Simulation summary

rev-vdW-DF2 run on Li₃AsSe₃S (space group Cm) finished: energy of formation = -0.8 eV per atom
RPA@r²SCAN run on VPtAl (space group F4̄3m) finished: energy of formation = -0.6 eV per atom